DFT results

[TASK] V_O–F complex near the a-Al2O3/a-SiO2 interface, 5.2 Å into the a-Al2O3 from interface 1 (remark: one site in one model; includes a wider rearrangement of the stack; the same calculation in HSE06 missed its lab check): transition level above valence band of amorphous Al2O3 (+1/-1) = 4.79 eV
[HSE06] single As vacancy near where Al2O3 meets the Ga-terminated (001) face of GaAs, d = 7.6 Å from interface 1 on the GaAs side, upper GaAs (001) face with cation termination contacting Al2O3, 4×Ga coordination (remark: one site in one model; a metastable level; this method missed its lab check): transition level above valence band of amorphous Al2O3 (+1/0) = 3.47 eV, transition level below conduction band of amorphous Al2O3 (+1/0) = 1.97 eV, transition level above valence band of GaAs (0/-1) = 0.60 eV, transition level below conduction band of GaAs (0/-1) = 0.64 eV, transition level above valence band of amorphous Al2O3 (0/-1) = 3.33 eV, transition level below conduction band of amorphous Al2O3 (0/-1) = 2.10 eV
[HSE06] Ga on As's site near the interface of Al2O3 on cation-terminated In0.5Ga0.5As(001), 8.0 Å into the In0.5Ga0.5As from interface 1, the upper cation-terminated (001) face of In0.5Ga0.5As against Al2O3, at a site bonded to 2 Ga + 2 In (remark: one site in one model; one charge is only metastable; this method missed its lab check): transition level above valence band of amorphous Al2O3 (+1/0) = 2.32 eV, transition level below conduction band of amorphous Al2O3 (+1/0) = 3.11 eV, transition level above valence band of In0.5Ga0.5As (-1/-2) = 0.78 eV, transition level below conduction band of In0.5Ga0.5As (-1/-2) = -0.27 eV, transition level above valence band of amorphous Al2O3 (-1/-2) = 3.19 eV, transition level below conduction band of amorphous Al2O3 (-1/-2) = 2.24 eV
[HSE06] Al-vacancy defect near the interface between Al2O3 and Al0.25Ga0.75N(0001), interface 1: Ga-polar Al0.25Ga0.75N(0001) against Al2O3, site 0.8 Å into Al0.25Ga0.75N with 3 N and 1 O neighbours (remark: one site in one model; the defect moves or rebonds away from this site; includes a wider rearrangement of the stack; not converged with the cell's size; this method missed its lab check): transition level above valence band of amorphous Al2O3 (+3/+2) = 1.68 eV, transition level below conduction band of amorphous Al2O3 (+3/+2) = 3.76 eV